Computed values

| Formula | Space group | System | Theory | Remark | Result |
|---|---|---|---|---|---|
| gaseous SnCl2(SMe2) | - | name: dichloro(dimethyl sulfide)tin | PBE0-D3(BJ)//ωB97X-D3(BJ) | not checked against measurements | vertical ionization potential 8.72 eV; first adiabatic ionization energy 8.36 eV; EA_ad (anion is a loosely bound fragment complex) 1.06 eV; VDE of the anion (dissociated into weakly bound fragments) 2.02 eV |
| the gas-phase dissociative ionization e⁻ + MgFCl → MgF + Cl⁺ + 2 e⁻ | - | - | CCSD(T)//ωB97X-D3(BJ) | not checked against measurements | thermochemical onset at 0 K 17.64 eV |
| amorphous indium zinc oxide with an atomic In:Zn ratio of 1:5 | - | Zn atom (bonded to 4 O; 3.73 Å from the defect) at interstitial H (charge +1; as a hydroxyl; nearest metals Zn at 2.4 Å, Zn at 2.5 Å, Zn at 2.5 Å, Zn at 2.6 Å and Zn at 2.7 Å) | HSE06 on r2SCAN geometries | such values missed their lab check; a learned potential made the glass; includes a lasting rearrangement of the glass | C_Q(⁶⁷Zn) 18.6 MHz |
| CF2C(O)O adsorbed on Ru(0001) | - | - | rev-vdW-DF2 | - | d_min(O–Ru), adsorbate O to surface Ru 2.08 Å; d_min(C–Ru), adsorbate C to surface Ru 2.11 Å; maximum O–C bond distance in the adsorbate 1.30 Å; adsorbate C–C bond length 1.51 Å; C–F bond distance in the adsorbate 1.37 Å |
| MFM capacitor at V = 0 (film: Pca21 HfO2 (111), both electrodes: WN (0001) with N termination) | - | monodomain ferroelectric 6 cation layers thick, NiAs-phase WN strained to be commensurate with it, sharp interfaces, zero of polarization at cubic fluorite | LDA on r2SCAN+rVV10 geometries | not checked against measurements; the electrode is strained by up to 5.0%; an electrode reconstructed | out-of-plane electric field in the film (negative when opposite to the polarization) 5.6 MV/cm |
| Pt | No. 225 | S adatom on the (111) surface, close-packed, square-faceted A steps separated by 13.6 Å terraces on unreconstructed vicinal (557), one S for every 8.3 Å of step | r2SCAN+rVV10 on rescaled PBEsol geometries | not checked against measurements | energetic preference for the best step site over the best terrace site (positive for accumulation at steps) 0.12 eV; change in step formation energy per unit length when S moves from a terrace site to a step site -14 meV/Å; log₁₀(θ_step/θ_terrace) for the most favorable step and terrace sites in the dilute Boltzmann limit at 25 °C 2.0; log₁₀(θ_step/θ_terrace) for the most favorable step and terrace sites in the dilute Boltzmann limit at 200 °C 1.3; log₁₀(θ_step/θ_terrace) for the most favorable step and terrace sites in the dilute Boltzmann limit at 400 °C 0.9 |
| wet-etch step in which H3PO4 in water breaks the Si-N bond of the SiCN cluster model Si(NH2)3-NHCH3 | - | plus 3 explicit H2O, etchant conc. 1 M, proceeding associatively | ωB97M-V/SMD//B3LYP-D4 | this method missed its lab check; probably overstates the barrier, as another protonated group would leave first; ωB97M-V's Si-N barriers are far below those from measured etch rates | Gibbs free energy barrier at 25 °C (largest rise from the reactants or any preceding minimum) 46.2 kJ mol⁻¹; common logarithm of the transition-state theory (TST) rate per bond per second in 1 molar etchant at 25 °C 4.7 |
| AlN | - | pair made of a H interstitial and a H interstitial (H_i–H_i), ground-state configuration in each charge state | DD-r2SCAN | the pair may not be bound; not checked against measurements | algebraically smallest eigenvalue of Pij, the elastic dipole tensor, in the -2 charge state with EF at the valence-band edge (positive if the crystal expands) 4.1 eV; middle eigenvalue of the elastic dipole tensor, charge state -2, EF at the valence band maximum (positive for lattice expansion) 15.7 eV; most positive principal value of the elastic dipole tensor for charge state -2, Fermi level pinned at the VBM (positive for an expansive defect) 15.7 eV |
| Ir(111) substrate with a pseudomorphic V coating | - | - | PBEsol | the same calculation in r2SCAN+rVV10 missed its lab check on wetting; the program warned about an electronic state | monolayer binding energy per adatom, relative to atoms in vacuum, for the first ML (> 0 if bound) 6.18 eV |
| CH3CH(CH3)NCHCNC(CH3)CH3* → CH3CH(CH3)NCHCNC(CH2)CH3* + H* on the Si-terminated NiSi2(111) surface | - | - | harmonic transition-state theory on rev-vdW-DF2 | this method missed its lab check on barriers | log₁₀ of the forward rate constant kf (s⁻¹) at 200 °C 6.6; log₁₀ of the forward rate constant kf (s⁻¹) at 300 °C 7.9; log₁₀ of the forward rate constant kf (s⁻¹) at 400 °C 8.8; base-10 logarithm of the per-site reverse rate constant in s⁻¹ at 300 °C and unit coverages 5.9 |
| Σ59 (553)[1-10] symmetric tilt grain boundary in diamond-cubic Ge | - | - | r2SCAN | not checked against measurements; may depend on the cell's size | GB energy 0.361 J/m^2; volume expansion per unit grain boundary area 0.07 Å |
| cyclo[CH2CH2CH2CHCH] adsorbate on the Si-terminated PtSi(011) facet (axes b < a < c) | - | - | rev-vdW-DF2 | this method missed its lab check | adsorption energy, with more negative values meaning stronger binding -1.84 eV; energy of formation from CH4(g) and H2(g) 2.97 eV |
| P segregated at the Σ3 (111)[1-10] symmetric tilt grain boundary in fcc Rh | - | Γ = 1/0.75 atoms/nm² | r2SCAN | only its sign was checked against measurements; the host has moments that may be an artifact | Rice-Wang change in cleavage work per impurity atom (negative when embrittling), impurity left in place on cleavage -1.21 eV; Δ(2γ_int), solute left at its as-cleaved site -0.26 J/m^2 |
| gaseous Ti(SiMe3)Cl2 | - | name: dichloro(trimethylsilyl)titanium | ωB97M-V//ωB97X-D3(BJ) | not checked against measurements | adiabatic electron affinity (AEA) 2.03 eV |
| the reaction Al(N(CH3)2)2Cl* → Al(N(CH3)2)Cl* + N(CH3)2* on Al-terminated θ-CuAl2(001) | - | - | harmonic transition-state theory on r2SCAN+rVV10//rev-vdW-DF2 | the same calculation in rev-vdW-DF2 missed its lab check on barriers | log₁₀ of the forward rate constant kf (s⁻¹) at 200 °C 6.8; log₁₀ of the forward rate constant kf (s⁻¹) at 300 °C 8.0; log₁₀ of the forward rate constant kf (s⁻¹) at 400 °C 8.8; base-10 logarithm of the per-site reverse rate constant in s⁻¹ at 300 °C and unit coverages 8.8; log10 of the reactive sticking coefficient at 300 °C 0.0 |
| interstitial O at the (103)[010] symmetric tilt grain boundary in C11b MoSi2 | - | one solute atom per 0.99 nm² | r2SCAN | not checked against measurements | segregation energy of the most favorable segregation site, with respect to an interstitial site in bulk MoSi2 (negative for binding) -1.35 eV |